[HSE06] Na2CuAuBr6 (space group P1): computed VBM–CBM gap = 0.99 eV
[HSE06] Ra3Sm4O9 (space group R32) (remark: 4f levels left out): computed VBM–CBM gap = 4.19 eV
[HSE06] TiFeAs (space group Pnma): computed VBM–CBM gap = 0.00 eV
[DD-r2SCANH with spin-orbit coupling] RbBa2Nb3O10 (space group P1): computed VBM–CBM gap = 4.08 eV
[r²SCAN] Y3Pt2 (space group R-3): computed VBM–CBM gap = 0.00 eV [expt.: band gap = 0 eV (a metal, no gap)]
[an optimally tuned hybrid with spin-orbit coupling] PbO (space group P4/nmm): computed VBM–CBM gap = 2.43 eV [expt.: band gap = 1.9 eV (tetragonal, indirect)]
[HSE06] Na2UF8 (space group I4/mmm): computed VBM–CBM gap = 4.67 eV
[HSE06] Y2PtC (space group R-3m): computed VBM–CBM gap = 0.00 eV
[r²SCAN] Hf2WTc3 (space group Ama2): computed VBM–CBM gap = 0.00 eV
[HSE06] AgGaI4 (space group P21/c): computed VBM–CBM gap = 3.05 eV
[HSE06] WTeO6 (space group R-3): computed VBM–CBM gap = 3.45 eV
[HSE06] GeC4F4 (space group P21212): computed VBM–CBM gap = 0.00 eV
[HSE06] AlSeBr (space group P21/c): computed VBM–CBM gap = 4.61 eV
[HSE06] LiAgAl2S4 (space group Pc): computed VBM–CBM gap = 4.04 eV
[HSE06] Tl2PdBr5Cl (space group I4mm): computed VBM–CBM gap = 1.19 eV
[HSE06] Na2CuTe2 (space group I4/mmm): computed VBM–CBM gap = 0.70 eV